First-principles data

## CsH3Cu2S2O10 (C2/m)
GGA-PBEsol results
bulk modulus: 24 GPa

## BaCaGeS₄ (P2₁/m, no. 11), uniaxially strained by -3% along [100]
r²SCAN results
calculated band gap: 2.93 eV

## TaMo₃Se₈ (P6̄m2, no. 187), (0001) in-plane biaxial strain of -1.6%
LDA results
density of states within about 0.4 eV of the Fermi level: 0.216 states/eV per atom

## FeRhNi₄ (Amm2, no. 38), (001) in-plane biaxial strain of +1%
r²SCAN results
net moment: 1.12 μB per atom